Calculated properties

| Formula | Space group | Case | Functional | Remark | Calculated bandgap [eV] |
|---|---|---|---|---|---|
| ZnIn3AsSe4 | P1 | P1 order with 50% unlike pairs | DFT (PBEsol) | - | 0.72 |
| MgZn5Se2Te4 | P3m1 | - | evGW0@r2SCAN | - | 2.14 |
| Ge$_2$Sn$_3$ | Cm, monoclinic | +3.6% [100]/[010] shear strain | TM | - | 0.00 |
| MgMnMo$_2$O$_8$ | P2, monoclinic | biaxial ε$_∥$ = +1%, (010) plane | SCAN0 | - | 3.62 |
| AgC$_2$V$_5$ | Immm, orthorhombic | - | HSE06 hybrid DFT | - | 0.00 |
| AlO$_6$SiTa | P4$_2$nm, tetragonal | - | evGW@r2SCAN | - | 5.11 |
| lanthanum zirconium oxide (La$_2$Zr$_2$O$_7$) | Fd$\bar{3}$m, cubic | biaxial ε$_∥$ = +2.4%, (111) plane | optB88-vdW | - | 4.03 |
| TiRh4Zn2Ge | P4/mmm | +2% biaxial strain in the (001) plane | MGGAC | - | 0.00 |
| HgB2GeO6 | R-3, No. 148 | (11-20) in-plane biaxial strain of -2.25% | HSE06 hybrid DFT | - | 4.04 |
| Cd$_2$Fe$_3$Ga | P4/mmm, tetragonal | - | DFT-LDA | doubtful: it relaxed to a cell whose proportions differ from the given one's by over 8% | 0.00 |
| Sr6AsP2At3 | C2/m | - | DFT (PBEsol) | - | 1.46 |
| CGeSn | Ima2, orthorhombic | - | DFT-LDA | - | 0.00 |